{"compound": "tetragonal Hf₃Zr₂CN₄", "space_group": "I4/mmm", "system": "Bi(Zr), substituted fraction x = 1/10", "method": "GGA-PBEsol", "remark": "doubtful", "density of states within about 0.4 eV of the Fermi level [states/eV per atom]": 0.260}
{"compound": "hexagonal C40 TiSi₂", "method": "HISS", "density of states within about 0.4 eV of the Fermi level [states/eV per atom]": 0.287}
{"compound": "orthorhombic Ca₅Ga₂Al", "space_group": "Fmmm", "system": "neutral V(Ca) (8-fold site), calculated in a cell of 32 atoms", "method": "rev-vdW-DF2", "density of states within about 0.4 eV of the Fermi level [states/eV per atom]": 0.879}
{"compound": "hexagonal Cu₃Sn", "space_group": "P6₃/mmc", "system": "Be(Sn), substituted fraction x = 1/6", "method": "r²SCAN", "density of states within about 0.4 eV of the Fermi level [states/eV per atom]": 0.279}
{"compound": "tetragonal Ta₄NbW₁₁", "space_group": "P4̄m2", "system": "Hf(W) (site 2 of 7), 4.55% Hf doping", "method": "rev-vdW-DF2", "density of states within about 0.4 eV of the Fermi level [states/eV per atom]": 0.546}
{"compound": "tetragonal CaCo₂BP", "space_group": "I4mm", "system": "Fe(Co), substituted fraction x = 1/10", "method": "optPBE-vdW", "density of states within about 0.4 eV of the Fermi level [states/eV per atom]": 0.453}
{"compound": "IrO2", "space_group": "P42/mnm", "method": "vdW-DF2", "density of states within about 0.4 eV of the Fermi level [states/eV per atom]": 0.480}
{"compound": "Ru3CoNi2Al6", "space_group": "Amm2", "system": "Pd substituting for Ru (next to 8 Al, 2 Co, 1 Ni and 3 Ru), 1 in 6", "method": "vdW-DF3-opt2", "density of states within about 0.4 eV of the Fermi level [states/eV per atom]": 0.384}
{"compound": "Mo", "space_group": "Im-3m", "system": "Ti substituting for Mo, 1 in 32", "method": "LDA", "density of states within about 0.4 eV of the Fermi level [states/eV per atom]": 0.616}
{"compound": "orthorhombic FeN₂", "space_group": "Pnnm", "method": "rMS-RPBEl", "density of states within about 0.4 eV of the Fermi level [states/eV per atom]": 0.660}
{"compound": "hexagonal Zr₅CSb₃", "space_group": "P6₃/mcm", "system": "Na(Zr) (17-fold site), substituted fraction x = 1/20", "method": "WC", "density of states within about 0.4 eV of the Fermi level [states/eV per atom]": 0.495}
{"compound": "rock-salt HfN", "system": "Mn(Hf), 3.7% Mn doping", "method": "r²SCAN", "remark": "doubtful: the run may have ended in a false, metastable or unconverged electronic or spin state", "density of states within about 0.4 eV of the Fermi level [states/eV per atom]": 0.276, "net spin moment of the cell [μB]": 0.001, "largest spin moment on one atom [μB]": 0.001}
{"compound": "Pt2B", "space_group": "P63/mmc", "system": "Ti substituting for Pt, 1 in 16", "method": "MS0", "density of states within about 0.4 eV of the Fermi level [states/eV per atom]": 0.500}
{"compound": "triclinic Cr₂Ta₂C₃", "space_group": "P1̄", "system": "neutral Crᵢ, calculated in a cell of 35 atoms", "method": "LDA", "density of states within about 0.4 eV of the Fermi level [states/eV per atom]": 0.532}
{"compound": "hexagonal Ti₂Al", "space_group": "P6₃/mmc", "system": "neutral Ti(Al), calculated in a cell of 36 atoms", "method": "GGA-PBEsol", "density of states within about 0.4 eV of the Fermi level [states/eV per atom]": 1.094}
{"compound": "tetragonal Ti₃MoRuCo", "space_group": "P4mm", "system": "neutral Co(Ru), calculated in a cell of 24 atoms", "method": "r²SCAN", "density of states within about 0.4 eV of the Fermi level [states/eV per atom]": 0.765}
{"compound": "TaIrRhCo", "space_group": "P-1", "method": "HSE", "density of states within about 0.4 eV of the Fermi level [states/eV per atom]": 0.321}
{"compound": "L10 AuCu", "method": "PBEsol+D3", "density of states within about 0.4 eV of the Fermi level [states/eV per atom]": 0.286}
{"compound": "orthorhombic HfNi₇Mn₈", "space_group": "Cmmm", "system": "mid pair", "method": "GGA-PBEsol", "remark": "doubtful: the cells may differ in a second way, such as a distortion that only some of them made, so their differences needn't come from the stated change", "density of states within about 0.4 eV of the Fermi level [states/eV per atom]": 0.896, "spin polarisation near the Fermi level [%]": -26.53, "interaction energy of the pair (negative for attraction) [eV]": -0.179}
{"compound": "cubic ScHfIrCu", "space_group": "F4̄3m", "method": "LDA", "density of states within about 0.4 eV of the Fermi level [states/eV per atom]": 0.661}
{"compound": "Nb14MoIn", "space_group": "P4/mmm", "system": "Ta substituting for Nb (site 2 of 5), 1 in 28", "method": "r2SCAN+rVV10", "density of states within about 0.4 eV of the Fermi level [states/eV per atom]": 1.025}
{"compound": "orthorhombic ordered Mo₀.₅W₀.₅PdPt", "space_group": "Pmm2", "method": "rSCAN", "density of states within about 0.4 eV of the Fermi level [states/eV per atom]": 0.569}
{"compound": "tetragonal ScRuAl₅", "space_group": "P4/mmm", "system": "Pt(Ru), substituted fraction x = 1/4", "method": "GGA-PBEsol", "density of states within about 0.4 eV of the Fermi level [states/eV per atom]": 0.338}
{"compound": "orthorhombic LaPdAgAl₂", "space_group": "Cmme", "method": "GGA-PBEsol", "density of states within about 0.4 eV of the Fermi level [states/eV per atom]": 0.673}
{"compound": "rhombohedral TaBi₆O₁₂", "space_group": "R3̄", "system": "neutral Heᵢ, calculated in a cell of 38 atoms", "method": "r²SCAN", "remark": "doubtful: the cells may differ in a second way, such as a distortion that only some of them made, so their differences needn't come from the stated change", "density of states within about 0.4 eV of the Fermi level [states/eV per atom]": 0.025}
{"compound": "CaAu6Zn6", "space_group": "P6/mmm", "system": "neutral Zn-on-Au antisite (14-fold site), 39-atom cell", "method": "GGA-PBEsol", "density of states within about 0.4 eV of the Fermi level [states/eV per atom]": 0.318}
{"compound": "2H-NbSe₂", "space_group": "P6₃/mmc", "system": "Hf(Nb), substituted fraction x = 1/8", "method": "r²SCAN", "remark": "doubtful: the cells may differ in a second way, such as a distortion that only some of them made, so their differences needn't come from the stated change", "density of states within about 0.4 eV of the Fermi level [states/eV per atom]": 0.594}
{"compound": "orthorhombic Mg₂NiCoSb₂", "space_group": "Ibam", "method": "GGA-PBEsol", "density of states within about 0.4 eV of the Fermi level [states/eV per atom]": 0.574, "spin polarisation near the Fermi level [%]": -16.51, "largest spin moment on one atom [μB]": 0.775}
{"compound": "hexagonal Hf₃Zr₃CoIn₂", "space_group": "P6̄2m", "method": "LDA", "density of states within about 0.4 eV of the Fermi level [states/eV per atom]": 1.072}
{"compound": "orthorhombic Ba₅SnGe₂", "space_group": "Fmmm", "system": "Cu(Ge), substituted fraction x = 1/8", "method": "r²SCAN", "density of states within about 0.4 eV of the Fermi level [states/eV per atom]": 0.450, "spin polarisation near the Fermi level [%]": 17.11, "largest spin moment on one atom [μB]": 0.034}
{"compound": "triclinic Zr₁₀Mo₁₀B₂C₁₃", "space_group": "P1̄", "system": "close dopant pair", "method": "HSE", "density of states within about 0.4 eV of the Fermi level [states/eV per atom]": 0.368}
{"compound": "tetragonal HfZr₃CN₃", "space_group": "P4mm", "system": "neutral V(C), calculated in a cell of 32 atoms", "method": "MS1", "density of states within about 0.4 eV of the Fermi level [states/eV per atom]": 0.299}